formula  space group  system  method  remark  result
the aqueous cleavage of the Si-Ge bond of Si(OH)2-Ge on an edge of a ten-atom cage cut from silicon and capped with H, as on a (100) face, with Si elsewhere (a cluster model of SiGe) by F⁻  -  3 further explicit waters, etchant at 1 mol/L, associative path  ωB97M-V/SMD//B3LYP-D4  this method missed its lab check  electronic energy of the reactant complex relative to the isolated reactants -63.3 kJ mol⁻¹; relative electronic energy of TS1 (Si–F bond forming, separated reactants = 0) -41.8 kJ mol⁻¹; ΔEel (separated reactants → INT1 adduct) -64.1 kJ mol⁻¹; electronic energy of the silicon–germanium bond cleavage transition state (TS2) referenced to the infinitely separated reactants -64.7 kJ mol⁻¹; electronic energy of the post-cleavage intermediate Int2 (new ligand on the central atom) relative to the separated-reactant asymptote -81.2 kJ mol⁻¹; electronic energy of TS3 (H transfer) relative to the separated reactants -48.1 kJ mol⁻¹
HfO₂  Pca2₁, orthorhombic  Ti at the Hf position (TiHf), q = -1, S = 1/2, approximately C1 symmetry  DD-PBE0 on HSE06 geometries  the electron may be partly the host's own  combined contribution of all hafnium atoms to the net spin magnetisation 0.02 electrons; combined contribution of all oxygen atoms to the net spin magnetisation 0.08 electrons; combined contribution of all titanium atoms to the net spin magnetisation 0.91 electrons
AlN(0001) with 75% of the surface Al atoms terminated by OH and 25% by H₂O, after adsorption of 8.0 HCl/nm²  -  1.00 nm² surface cell  r2SCAN+rVV10  a rebuilt layer, which a real surface needn't reach; the polar slab has an unscreened field; the starting surface has a lower form  valence band edge of the top half of the slab, referenced to the vacuum level -7.33 eV; lowest unoccupied state in the upper half of the slab, referenced to the vacuum level -2.98 eV
gas-phase protolytic release of MeCpH from (MeCp)Rh(chd) by N₂H₄, leaving Rh(NH₂NH)(chd)  -  MeCpH: 1-methylcyclopentadiene, chd: 1,3-cyclohexadiene  transition-state theory with Eckart tunneling on ωB97M-V//ωB97X-D3(BJ)  this method missed its lab check on rates  log10 P_rxn (per collision, T = 100 °C, high-pressure limit) -27.1; log10 P_rxn (per collision, T = 200 °C, high-pressure limit) -22.6; log10 P_rxn (per collision, T = 300 °C, high-pressure limit) -19.6; log10 P_rxn (per collision, T = 400 °C, high-pressure limit) -17.4
amorphous indium gallium zinc oxide with an atomic ratio of In:Ga:Zn = 10:1:1  -  O atom (bonded to 3 In and 1 Zn; 2.47 Å from the defect) at an O vacancy with one H 3.6 Å away (charge -1; as H on metal; the missing O was bonded to 3 In and 1 Zn; the metals nearest to the vacant site are In at 1.7 Å, In at 2.0 Å, In at 2.3 Å, In at 3.5 Å and In at 3.9 Å)  LAK on r2SCAN geometries  such values missed their lab check; a learned potential made the glass; it may ionize in a larger cell; metals trap two of the electrons, and in HSE06 such forms are almost never as stable as charge +1  ¹⁷O C_Q 2.80 MHz
CH on Si-precovered (14.4 Si/nm²) Ru/Si-terminated CsCl-type RuSi(110)  -  surface cell area 0.97 nm²  r2SCAN+rVV10//rev-vdW-DF2  the same calculation in rev-vdW-DF2 missed its lab check on clean surfaces; the surface itself rearranges; an adsorbed state may be short-lived  energy of formation from CH₄(g) and H₂(g) 0.66 eV; shift in adsorption energy vs. the clean surface (positive if weaker) -1.03 eV
hydroxylated α-cristobalite SiO₂(101) (single silanols, 4.9 OH/nm²)  -  reaction O-SnBr3* + NH3 → O-SnBr2(NH2)* + HBr (co-reactant's ligand exchange; following O-H* + SnBr4 → O-SnBr3* + HBr; the grafted Sn is bonded to one O of the surface), 1.63 nm² supercell  HSE06-D3(BJ)//r2SCAN+rVV10 with a CCSD(T) cluster correction  r2SCAN+rVV10 missed its lab check on barriers  barrier height ΔE‡ referenced to the adsorbed reactant state 1.60 eV; ETS relative to the separated reactants 0.43 eV; backward activation energy from the adsorbed product complex 0.10 eV; effective barrier with desorption included (largest climb from any state to a later one along the reaction path) 1.87 eV
an extra Mo atom in amorphous TiSi2O6  -  charge +1, mean over cells' lowest sites  r²SCAN  this method missed its lab check; a learned potential made the glass  d_min(Mo–X), X = any neighbouring atom 2.01 Å
two-step iridium thermal ALD on an Ir(211) substrate with an Ir(hfacac)(CO)₂–N₂H₄ pulse sequence  -  doses: 10 Pa for 2 s then 100 Pa for 10 s, with 5 s purges, hfac: hexafluoroacetylacetonate  a mean-field microkinetic model on r2SCAN+rVV10//rev-vdW-DF2 (worse than guessing on published processes)  this model missed its lab check; every site acts as a step edge in the model; the precursor already loosens a ligand as it lands; the model has no sink for the precursor's carbon, so any that stays limits growth  minimum ALD-window substrate temperature (50–400 °C scanned) 375 °C
NbC  Fm-3m  Mn migration by the vacancy mechanism, on Nb's site, paired with a vacancy of Nb  PBEsol on r2SCAN geometries  -  local magnetic moment on Mn in the transition state 1.55 Bohr magnetons
3C-SiC  F4̄3m, cubic  Zn at the Si position (ZnSi), 3C, q = 0, S = 1, ~C_3v  PBEsol on HSE06 geometries  such values missed their lab check; not corrected for spin contamination  axial ZFS DSS from the spin-spin interaction alone 1577 MHz; magnitude of the spin-spin contribution to the fine-structure parameter E 0.00 MHz
GaN  -  Sc–N complex (Sc_{Ga}–Nᵢ), spin-1/2 center with charge +2, near-Cs symmetry  PBEsol on HSE06 geometries  -  combined contribution of all gallium atoms to the net spin magnetisation 0.10 electrons; combined contribution of all nitrogen atoms to the net spin magnetisation 0.87 electrons; combined contribution of all scandium atoms to the net spin magnetisation 0.03 electrons
Cu  Fm3̄m, cubic  cleavage through a sheet of In on Cu sites in the (111) plane, In areal density 9.04 nm⁻², i.e. 1 per 2 in-plane primitive cells, uncharged cell, interlayer spacing 2.06 Å at the cut  r2SCAN+rVV10 on r2SCAN geometries  not checked against measurements  change in unrelaxed cleavage energy per In atom with respect to the pristine crystal -0.96 eV; ideal cleavage strength (rigid separation, estimated at the opening where the r2SCAN stress peaks) 14.5 GPa; relative shift of the maximum traction from the pure-crystal value, estimated at the opening of maximum traction in r2SCAN -40.0 %
pristine rhodium (111) substrate  -  C atom (in CH3; bonded to 3 H, and to 3 Rh of the surface; one of 2 alike) of the adsorbed product of the step AlMe2* → AlMe* + Me* (earlier: AlMe3 monomer dissociates at its bond to Me), adsorbed at an areal density of 1.01/nm²  r2SCAN+rVV10  the product may have lower forms  bond distance R(C–H) 1.11 Å; shortest C(adsorbate)–Rh(surface) bond length 2.25 Å; longest adsorbate–surface C–Rh bond 2.27 Å; vertical position with respect to the top non-H surface atom prior to adsorption 1.7 Å
TaCl₅ on Si(111) whose top Si atoms each carry one Cl  -  adsorbed as the whole molecule, 0.87 per square nanometre  rev-vdW-DF2//r2SCAN+rVV10  not checked against measurements  energy of adsorption, negative when adsorption is favorable -0.32 eV
a-Ga₂O₃  -  O atom (of a hydroxyl; neighbours Ga at 1.88 Å (which has 4 O), Ga at 1.96 Å (5 O); H at 0.982 Å; 0.98 Å from the defect) at interstitial H (charge +1; as a hydroxyl; nearest metals Ga at 2.5 Å, Ga at 2.5 Å, Ga at 2.7 Å, Ga at 2.9 Å and Ga at 3.1 Å)  LAK with a full core hole on r2SCAN geometries  such values missed their lab check; a learned potential made the glass  O K-edge absorption onset shift relative to the same atom without the defect 1.78 eV; defect-induced shift of the same atom's O K-edge absorption centroid 0.99 eV
shorted MIM capacitor with Pt(110) electrodes and a tetragonal (P42/nmc) ZrO₂(100) dielectric  -  8-cation-layer film on the polar-phase lattice, indexed pseudocubically, 4-fold axis in the plane parallel to the polar phase's long axis, fcc Pt coherently strained to the film, sharp interfaces, monodomain  RPBE on r2SCAN+rVV10 geometries  the same calculation in HSE06 missed its lab check; the electrode is strained by up to 5.3%; an electrode reconstructed  mean of the top- and bottom-electrode barrier heights for electrons 1.69 eV; mean Schottky barrier for holes at the two interfaces 2.41 eV
intermediate formed when RuHF₄ undergoes gas-phase ligand exchange with BH₃ to yield RuH₂F₃ and BH₂F  -  quartet, with both the old and the new bonds  ωB97X-D3(BJ)  -  B-F internuclear distance for the bond formed in going from reactants to products 1.50 Å; Mayer bond order (MBO) of the B–F bond created during the reaction 0.66
protolytic elimination of C₂H₆ from Ga(C₂H₅)₃ + PH₃ to form Ga(C₂H₅)₂(PH₂) in the gas phase  -  -  transition-state theory with Eckart tunneling on PBE0-D3(BJ)//ωB97X-D3(BJ)  the same calculation in ωB97M-V missed its lab check on rates  common logarithm of the high-pressure limiting rate coefficient in cm³ molecule⁻¹ s⁻¹ at 100 °C -24.7; common logarithm of the high-pressure limiting rate coefficient in cm³ molecule⁻¹ s⁻¹ at 200 °C -22.5; common logarithm of the high-pressure limiting rate coefficient in cm³ molecule⁻¹ s⁻¹ at 300 °C -20.9; common logarithm of the high-pressure limiting rate coefficient in cm³ molecule⁻¹ s⁻¹ at 400 °C -19.7
a single Co adatom on Mo(110) with Ir in a quarter of its top layer  -  -  GGA-PBEsol  the same calculation in r2SCAN+rVV10 missed its lab check on metal adatoms; the added element's arrangement is assumed  atomic adsorption energy with respect to the isolated atom (negative means binding) -5.235 eV
amorphous indium gallium zinc oxide with an atomic ratio of In:Ga:Zn = 1:4:1  -  O atom (of a hydroxyl; neighbours Ga at 2.02 Å (which has 5 O), In at 2.17 Å (6 O), Zn at 2.23 Å (4 O); H at 0.969 Å; 0.97 Å from the defect) at interstitial H (charge -1; as a hydroxyl; nearest metals Ga at 2.5 Å, Zn at 2.7 Å, In at 2.7 Å, Ga at 3.0 Å and In at 3.0 Å)  LAK on r2SCAN geometries  such values missed their lab check; a learned potential made the glass; it may ionize in a larger cell; metals trap two of the electrons, and in HSE06 such forms are almost never as stable as charge +1; includes a lasting rearrangement of the glass  ¹⁷O C_Q -6.60 MHz; electric field gradient asymmetry parameter 0.23
the reaction SiH3CH3* → SiH2CH3* + H* on Si-terminated Mo5Si3(110)  -  -  optB88-vdW//rev-vdW-DF2  not checked against measurements  reaction energy with each species adsorbed separately -0.73 eV
SiO₂/Si₀.₅Ge₀.₅(001) stack with the Si₀.₅Ge₀.₅ coherently strained to silicon  -  O atom (bonded to 2 Si at 1.62 Å with an angle of 128°; 2.5 Å from the defect's centre; 3.6 Å into the amorphous SiO2 from the interface) at interstitial H (charge 0; spin moment 1 μB; 1.8 Å into the amorphous SiO2 from the interface) in a stack  HSE  one small model of the interface; the alloy is an ordered stand-in  q_O (IAO, ground state) -0.92 e
amorphous Si3N4 with 4.3 F and 4.3 NH per nm²  -  Zr atom (bonded to 4 Cl, and to N of the surface) of intact adsorbed ZrCl4, coverage 0.86 per nm²  r2SCAN ΔSCF on r2SCAN+rVV10 geometries  its lab check passed, but had no case like this; one small patch, and a learned potential made the glass; the surface is metastable, as it has a lower form; its calibration, in a metal, may not carry over; less sure for a transition metal in a compound  EB(Zr 3d5/2) (adsorbate-free surface E_vac = 0, calibrated to one experimental line) 187.44 eV